According to LAK on r2SCAN geometries, a metal with a share of the trapped electrons at interstitial H (charge -1; with two electrons trapped on metals) in low-density a-InGaZnO₄ (ρ = 4.75 g/cm³) (remark: such values missed their lab check, which had only other elements; a learned potential made the glass; some sites may ionize in a larger cell; some sites include a lasting rearrangement of the glass; most sites are probably less stable than at charge +1) has an absolute value of C_Q(¹¹⁵In), averaged over 32 In-occupied sites of 315 MHz, a lowest absolute value of C_Q(¹¹⁵In) across 32 sites occupied by indium of 154 MHz, a magnitude of the ¹¹⁵In NQCC C_Q, highest of 32 In-occupied sites of 487 MHz, a 1σ spread in the magnitude of C_Q(¹¹⁵In) across 32 In sites of 82 MHz, a mean magnitude of the ¹¹⁵In quadrupolar coupling constant C_Q over the 6 sites coordinated by 2 O of 361 MHz and a mean magnitude of the ¹¹⁵In quadrupolar coupling constant C_Q over the 17 sites coordinated by 3 O of 323 MHz.